Task: estimate the HSE06 ΔSCF on r2SCAN geometries result for a complex of a W monovacancy and an interstitial H atom (V_{W}–Hᵢ) in 2H-WSe₂ (2H polytype, at the measured lattice, charge +1, atom: Se with 1 H at 1.49 Å and 2 W at 2.56 Å, 1.5 Å from the defect) (remark: such values missed their lab check, which had only other elements; the ground state's spin is unsure).
Answer: EB(Se 3d) − EB(Se 3d, perfect crystal) 0.96 eV